First-principles data

NiAs-type magnesium telluride | r2SCAN+rVV10 | mean Bader atomic volume of magnesium: 6.6 Å³ | mean Bader atomic volume of tellurium: 45.4 Å³